First-principles data

hexagonal gallium(III) nitride, Cd_Ga–Mn_Ga, charge -1, spin 2, about Cs symmetry, nucleus: Mn with 4 N at 1.87 to 2.01 Å, part of the defect and with the most spin by DD-PBE0 on HSE06 geometries (remark: not checked against measurements) → manganese-55 quadrupolar coupling constant -31.1 MHz